First-principles data

We ran transition-state theory on rev-vdW-DF2//r2SCAN+rVV10 on the reaction Ru(tmm)(CO)3 → C7H5O3Ru* + H* (by C-H scission; Ru(tmm)(CO)3 = tricarbonyl(trimethylenemethane)ruthenium) at a full inhibitor layer of aniline (bound by aniline → C6H6N* + ½ H2; 2.7 per nm²) on W (110), bare (1.48 nm² cell, gas at 10 Pa) (remark: not checked against measurements; an unconfirmed saddle; assumes that the H is carried off; with estimated vibrations) and found that its log10 of the net rate per site in s⁻¹, ignoring competing reactions (150 °C) is -13.1, its log10 of the net rate per site in s⁻¹, ignoring competing reactions (250 °C) is -11.3 and its log10 of the net rate per site in s⁻¹, ignoring competing reactions (350 °C) is -10.0. When an inhibitor layer of octylphosphonic acid (bound by OctPO3H2 → PC8H18O3* + ½ H2) on clean TiN (100) facet (1.78 nm² cell) is calculated with optB88-vdW//r2SCAN+rVV10 (remark: r2SCAN+rVV10 missed its lab check on layers' densities and losses; its electronic state is in doubt; the layer may not be full), the saturation coverage (until sites run out or further molecules gain over 2.0 eV less than the first) is 5.0 molecules per nm². When the reaction MoO2Cl2 → MoO2Cl* + Cl* at a full inhibitor layer of butanethiol (bound by BuSH + OH* → C4H9S* + H2O; 3.8 per nm²), less one molecule per cell, on hydroxylated m-HfO2(-111) (2.3 terminal OH/nm², 2.3 bridging OH/nm²) (1.31 nm² cell, gas at 10 Pa) is calculated with transition-state theory on r2SCAN+rVV10 (remark: not checked against measurements; in the adsorbed product the ligand only bridges to the surface; the product can fall back, so it assumes a further step that takes 1 s; with estimated vibrations), the log10 of the net rate per site in s⁻¹, ignoring competing reactions (250 °C) is -1.0, the log10 of the net rate per site in s⁻¹, ignoring competing reactions (400 °C) is -0.8 and the log10 of the net rate per site in s⁻¹, ignoring competing reactions (550 °C) is -2.4. When the reaction RuO4 → RuO4 (which only trades O with the surface, and is left with no bond to it) on α-cristobalite SiO2(101) with 4.9 Cl per nm² (1.63 nm² cell, gas at 10 Pa) is calculated with transition-state theory on r2SCAN+rVV10 (remark: this method missed its lab check on sticking probabilities; a product has no bond to the surface, and might desorb; other bonds change too; with estimated vibrations), the log10 of the net rate per site in s⁻¹, ignoring competing reactions (150 °C) is -28.4, the log10 of the net rate per site in s⁻¹, ignoring competing reactions (250 °C) is -23.0, the log10 of the net rate per site in s⁻¹, ignoring competing reactions (350 °C) is -19.2 and the log10 of the net rate per site in s⁻¹, ignoring competing reactions (450 °C) is -16.5. We ran transition-state theory on optB88-vdW//r2SCAN+rVV10 on the reaction C2F3O* + H2 → C2HF3O + H* at a full inhibitor layer of CF3COOH (bound by CF3COOH → C2OF3* + O* + ½ H2; 3.9 per nm²) on Mo (110), bare (1.54 nm² cell, gas at 10 Pa) (remark: r2SCAN+rVV10 missed its lab check on layers' densities and losses; a lower path may exist) and found that its log10 of the reverse rate constant in s⁻¹ (250 °C) is 6.4 and its log10 of the reaction probability per collision (250 °C) is -9.4. When the reaction O-H* + HfCp(NMe2)3 → O-Hf(C5H5)(NMe2)2* + HNMe2 (HfCp(NMe2)3 = (cyclopentadienyl)tris(dimethylamido)hafnium) on wurtzite CoO(0001) with 5.7 bridging OH per nm² (a model of cobalt's native oxide) (1.40 nm² cell, gas at 10 Pa) is calculated with transition-state theory on optB88-vdW//r2SCAN+rVV10 (remark: r2SCAN+rVV10 missed its lab check on sticking probabilities; an upper limit; no saddle was found; this method nearly closes the oxide's gap), the log10 of the reaction probability per collision (250 °C) is 0.0. We ran transition-state theory on r2SCAN+rVV10 on the reaction Hf(MeCp)2Me(OMe) → C14H19HfO* + H* (by C-H scission; Hf(MeCp)2Me(OMe) = methoxo(methyl)bis(methylcyclopentadienyl)hafnium) on (0001) surface of ruthenium with all fcc hollow sites occupied by hydrogen atoms (1.01 nm² cell, gas at 10 Pa) (remark: this method missed its lab check on sticking probabilities; another reaction may be faster; crowded by its periodic images) and found that its Arrhenius activation energy of the reaction from the adsorbed state (250 °C) is 1.51 eV, its log10 of the prefactor of the reaction from the adsorbed state in s⁻¹ (250 °C) is 12.8 and its log10 of the rate constant of the reaction from the adsorbed state in s⁻¹ (250 °C) is -1.7. When the reaction Ru(tmm)(CO)3 → Ru(tmm)(CO)2* + CO* (Ru(tmm)(CO)3 = tricarbonyl(trimethylenemethane)ruthenium) at a full inhibitor layer of (dimethylamino)dimethyl(octyl)silane (bound by SiMe2(nOct)(NMe2) → SiC12H28N* + ½ H2; 1.3 per nm²), less one molecule per cell, on Cu (111), bare (1.48 nm² cell) is calculated with r2SCAN+rVV10, the reacting Ru-C distance at the transition state is 2.69 Å and the reacting C-Cu distance at the transition state is 1.89 Å. We ran transition-state theory on rev-vdW-DF2//r2SCAN+rVV10 on the reaction O-H* + SiCl4 → O-SiCl3* + HCl on non-crystalline Al2O3 with 7.2 surface OH groups per square nanometer (1.11 nm² cell, gas at 10 Pa) (remark: this method missed its lab check on sticking probabilities; a lower path may exist; an adduct forms first, over the path's highest saddle; one patch of a glass that a learned potential made; other bonds change too; the slab has a lower form) and found that its log10 of the reaction probability per collision (250 °C) is -2.1. We ran r2SCAN+rVV10 on MoCl5 adsorbed on a full inhibitor layer of (dimethylamino)trimethylsilane (bound by SiMe3(NMe2) → SiC5H14N* + H*; 2.7 per nm²), less one molecule per cell, on clean CoSi2(111) terminated by a Si-Co-Si trilayer (1.10 nm² cell) (remark: not checked against measurements; the adsorbed precursor is ionized, so this holds only at about one per cell) and found that its molecular adsorption energy (negative if bound) is -1.38 eV. When the initial uptake of bis(N,N'-diisopropylacetamidinato)manganese with no inhibitor on clean (111) surface of copper in comparison with amorphous SiO2 bearing 4.1 OH per square nanometer (precursor at 10 Pa) is calculated with transition-state theory on rev-vdW-DF2//r2SCAN+rVV10 (no better than guessing on published processes) (remark: this method missed its lab check on sticking probabilities; first steps on ideal surfaces, not a film's selectivity; one patch of a glass that a learned potential made; the slab has a lower form; this approach missed its lab check on selectivity; uptake on Cu(111) may be too high; uptake on SiO2 may be too high), the log10 of the uptake rate on Cu(111) over that on SiO2 (150 °C) is 0.0 and the log10 of the uptake rate on Cu(111) over that on SiO2 (250 °C) is -0.7.